Calculated properties

LAK on r²SCAN geometries predicts that an O atom (of a hydroxyl; neighbours In at 2.12 Å (which has 5 O), In at 2.19 Å (6 O); H at 0.969 Å; 0.97 Å from the defect) at an O vacancy holding two H (charge +2; as one H on metal and a hydroxyl; the missing O was bonded to 2 In and 1 Ga; nearest metals Ga at 1.8 Å, In at 2.3 Å, In at 2.4 Å, Ga at 3.2 Å and In at 3.4 Å) in amorphous InGaZnO4 of low density (5.24 g/cm³) (remark: such values missed their lab check; a learned potential made the glass; the sign means little, as η is near 1) has a ¹⁷O quadrupole coupling constant (C_Q) of -6.91 MHz and an electric-field-gradient (EFG) asymmetry η of 0.97.

LAK on r²SCAN geometries predicts that an O atom (bonded to 2 In and 1 Ga; 3.73 Å from the defect) at interstitial H (charge -1; as a hydroxyl; nearest metals Zn at 2.5 Å, Zn at 2.6 Å, Ga at 2.7 Å, In at 2.8 Å and Ga at 3.0 Å) in In-Ga-Zn oxide (amorphous, 2:1:1 metal atomic ratio) (remark: such values missed their lab check; a learned potential made the glass; the structure isn't a minimum in HSE06; metals trap two of the electrons, and in HSE06 such forms are almost never as stable as charge +1; includes a lasting rearrangement of the glass) has a ¹⁷O quadrupole coupling constant (C_Q) of -3.95 MHz.

LAK on r²SCAN geometries predicts that an O atom (bonded to 2 In and 2 Zn; 3.24 Å from the defect) at an O vacancy (charge +2; the missing O was bonded to 2 In and 2 Zn; nearest metals In at 2.2 Å, Zn at 2.3 Å, Zn at 2.4 Å, In at 2.5 Å and In at 3.4 Å) in amorphous In-Ga-Zn oxide (In:Ga:Zn = 4:2:3) (remark: such values missed their lab check; a learned potential made the glass; the sign means little, as η is near 1) has a ¹⁷O quadrupole coupling constant (C_Q) of -1.43 MHz.

r²SCAN with semicore states predicts that an O atom (bonded to 3 In at 2.05 to 2.14 Å) in amorphous In2O3 (defect-free, quenched sample 3) (remark: such values missed their lab check; a learned potential made the glass) has a ¹⁷O quadrupole coupling constant (C_Q) of 3.36 MHz.

LAK on r²SCAN geometries gives an O atom (bonded to 2 Ga and 1 Zn; 2.69 Å from the defect) at interstitial H (charge -1; as H on metal; nearest metals Ga at 1.5 Å, Zn at 2.5 Å, In at 2.5 Å, Ga at 3.0 Å and Zn at 3.4 Å) in In-Ga-Zn oxide (amorphous, 1:3:2 metal atomic ratio) (remark: such values missed their lab check; a learned potential made the glass; usually not the lowest form at this charge) a ¹⁷O quadrupole coupling constant (C_Q) of 3.12 MHz.

HSE06 on r²SCAN geometries predicts that an O atom (bonded to 4 In; 3.86 Å from the defect) at an O vacancy holding one H (charge +1; as H on metal; the missing O was bonded to 2 In and 2 Ga; nearest metals In at 2.0 Å, Ga at 2.3 Å, In at 2.3 Å, Ga at 2.4 Å and In at 2.9 Å) in In-Ga-Zn oxide (amorphous, 3:2:1 metal atomic ratio) (remark: such values missed their lab check; a learned potential made the glass) has a ¹⁷O quadrupole coupling constant (C_Q) of 2.66 MHz.

HSE06 on r²SCAN geometries gives an O atom (bonded to 2 In and 1 Ga; 3.17 Å from the defect) at interstitial H (charge -1; as H on metal; nearest metals Zn at 1.7 Å, In at 1.9 Å, Zn at 2.3 Å, Zn at 2.9 Å and Ga at 3.1 Å) in In-Ga-Zn oxide (amorphous, 1:1:2 metal atomic ratio) (remark: such values missed their lab check; a learned potential made the glass; usually not the lowest form at this charge; includes a lasting rearrangement of the glass) a ¹⁷O quadrupole coupling constant (C_Q) of 4.28 MHz.

r2SCAN predicts that an O atom (bonded to 1 In, 1 Ga and 1 Zn; 2.86 Å from the defect) at an O vacancy (charge 0; the missing O was bonded to 3 Ga; nearest metals Ga at 1.6 Å, Ga at 1.8 Å, Ga at 2.4 Å, Zn at 2.7 Å and Ga at 3.5 Å) in amorphous In-Ga-Zn oxide (In:Ga:Zn = 1:2:1) (remark: such values missed their lab check; a learned potential made the glass) has a ¹⁷O quadrupole coupling constant (C_Q) of 5.81 MHz and an electric-field-gradient (EFG) asymmetry η of 0.16.